Simulation summary

compound & system & method & remark & areal number density of film Hf to electrode Mo contacts [per nm²] & shortest Hf(film)–Mo(electrode) distance [Å] & mean interfacial bond length between film Hf and electrode Mo [Å] \\
\hline
a shorted capacitor of wurtzite Al0.67Sc0.33N (0001) between Mo(110) electrodes & 8 cation planes thick, ordered alloy with zigzag chains of the rarer cation, bcc Mo strained to fit the film, abrupt single-domain model, with Hf in place of all the outermost cations at its top interface, polarized toward the top interface, at the interface that the polarization points toward & r2SCAN+rVV10 & not checked against measurements & 42.2 & 2.71 & 3.27 \\